Within DLPNO-CCSD(T)/CBS//B3LYP-D4 plus ωB97M-V/SMD solvation, the aqueous SiF3-SiH3 + H2O reaction assisted by NH3 (Si–Si cleavage in a cluster model of silicon) (associative attack at 1 molar etchant, with 3 more water molecules included explicitly) (remark: this method missed its lab check) is found to have a Gibbs energy of the product complex relative to the separated reactants (25 °C) of -139.1 kJ/mol. An O atom (bonded to 1 Ga and 2 Zn; 3.31 Å from the defect) at an O vacancy holding one H (charge -1; as H on metal; the missing O was bonded to 4 Zn; nearest metals Zn at 1.6 Å, Zn at 1.7 Å, Zn at 1.7 Å, Zn at 2.2 Å and Zn at 3.5 Å) in amorphous Ga-Zn oxide (Ga:Zn = 1:5) was studied in LAK on r²SCAN geometries (remark: such values missed their lab check; a learned potential made the glass; metals trap two of the electrons, and in HSE06 such forms are almost never as stable as charge +1), where its quadrupole coupling C_Q of ¹⁷O equals 3.72 MHz. Within PBEsol ΔSCF on r²SCAN+rVV10 geometries, an N atom (in C12H29HfN3; bonded to 2 C and Hf; N-C 1.46 Å, N-Hf 2.02 Å; one of 2 alike) of the adsorbed product of the step O-Hf(NEt2)3* + H → O-Hf(NEt2)2(NEtCHMe)* + H2 (earlier: Hf(NEt2)4 binds at O-H and loses NEt2 as HNEt2) on SiO2(101) (α-cristobalite, single SiOH: 4.9 nm⁻²) (adsorption density 0.61 nm⁻²) (remark: not checked against measurements; the product may have lower forms) is found to have a core-level N 1s binding-energy shift (relative to N bonded to 2 C and Hf in gaseous Hf(NEt2)4) of 0.10 eV. Within r²SCAN ΔSCF on r²SCAN+rVV10 geometries, a surface Ru atom (bonded to 9 Ru, and to N of the adsorbate; 1.1 Å below the adsorbate-free surface's top heavy atom; one of 2 alike) beside intact adsorbed SiH2(NMe2)2 on O(2×2)/Ru(0001) surface with hcp-site O at 1/4 ML coverage (adsorption density 0.99 nm⁻²) (remark: its lab check passed, but had no case like this; at best metastable, as a reacted form is lower; a bond of the surface opens) is found to have a core-level Ru 3d5/2 binding energy (from the Fermi level, calibrated to one measured line) of 279.72 eV, a core-level Ru 3d5/2 binding-energy shift (relative to the substrate's own line) of -0.27 eV, an initial-state part of the Ru 3d5/2 shift (relative to the substrate's own line) of -0.22 eV and a final-state (screening) part of the Ru 3d5/2 shift (relative to the substrate's own line) of -0.05 eV.